Calculated properties

When thermal ALD of NiSi on Ni/Si-terminated NiSi(010) (axes b < a < c) from Ni(dmap)2, then SiHCl3, then H2 (doses: 10 Pa for 2 s then 100 Pa for 10 s then 100 Pa for 10 s, with 5 s purges, dmap: 1-dimethylamino-2-propoxide) is calculated with a mean-field microkinetic model on r²SCAN+rVV10//rev-vdW-DF2 (worse than guessing on published processes) (remark: this model missed its lab check; growth from the precursor alone may be false; the precursor already loosens a ligand as it lands; the model has no sink for the precursor's carbon, so any that stays limits growth; saturation is unsure, as dense layers rebuild the surface; self-limited growth, off the film's composition), the net Ni growth per cycle (200 °C) is 0.33 atoms/nm² and the net Si growth per cycle (200 °C) is 0.15 atoms/nm².

When thermal ALD of Ni on Ni(111) from Ni(EtCp)2, then NH3, then H2 (doses: 10 Pa for 2 s then 100 Pa for 10 s then 100 Pa for 10 s, with 5 s purges) is calculated with a mean-field microkinetic model on rev-vdW-DF2 (worse than guessing on published processes) (remark: this model missed its lab check; the model has no sink for the precursor's carbon, so any that stays limits growth; no growth of Ni; that may be false, as this functional puts deposition too far uphill), the net Ni growth per cycle (200 °C) is 0.00 atoms/nm².